DFT results

compound & space group & functional & magnetic moment per atom [μ_B/atom] \\
\hline
HfNiRh$_{5}$V & P4/mmm & DFT-PBEsol & 0.00 \\
BBaFO$_{3}$Zn & P$\bar{6}$ & DFT-r2SCAN & 0.00 \\
LiP$_{3}$Zn$_{4}$ & Cm & DFT-r2SCAN & 0.00 \\
Rh2CdSn & Fm-3m & DFT-PBEsol & 0.00 \\
Sc$_{2}$Sn$_{7}$ & I$\bar{4}$m2 & DFT-PBEsol & 0.00 \\
CdNa$_{2}$P$_{2}$Zn & P2$_{1}$/m & DFT-HSE06 & 0.00 \\
O$_{3}$Sb$_{2}$ & Cmc2$_{1}$ & r2SCAN+rVV10 & 0.00 \\
ClMg$_{2}$N & R$\bar{3}$m & DFT-r2SCAN & 0.00 \\
LuGaF6 & R-3 & DFT-r2SCAN & 0.00 \\
AlMo$_{2}$Nb & P4$_{2}$/mmc & DFT-PBEsol & 0.00 \\
O$_{4}$SiSn & Cmcm & DFT-HSE06 & 0.00 \\
Bi$_{2}$CdO$_{9}$Ta$_{2}$ & I4/mmm & DFT-r2SCAN & 0.00 \\
Ag$_{3}$KSe$_{4}$Ti & P$\bar{4}$3m & r2SCAN+rVV10 & 0.00 \\
F$_{7}$Zn$_{3}$ & Pmmm & r2SCAN+rVV10 & 0.00 \\
AuBi$_{2}$GeTe$_{5}$ & P2/m & r2SCAN+rVV10 & 0.00 \\
AgHgI$_{4}$Tl & I$\bar{4}$ & DFT-HSE06 & 0.00 \\
In$_{2}$SnTe$_{4}$Zn & P3m1 & r2SCAN+rVV10 & 0.00 \\
vacancy-ordered double perovskite Br$_{6}$K$_{2}$Pd & - & HSE06+D3 & 0.00 \\
Cl$_{3}$RbSr & R$\bar{3}$ & r2SCAN+rVV10 & 0.00 \\
AgAl$_{2}$Cl$_{8}$K & I$\bar{4}$ & r2SCAN+rVV10 & 0.00 \\
AgF$_{3}$Zn & Pm$\bar{3}$m & DFT-HSE06 & 0.00 \\
AlGaLi$_{2}$O$_{4}$ & P2$_{1}$ & r2SCAN+rVV10 & 0.00 \\
AuPbSn & R3m & DFT-r2SCAN & 0.00 \\
CuTe & P$\bar{3}$m1 & r2SCAN+rVV10 & 0.00 \\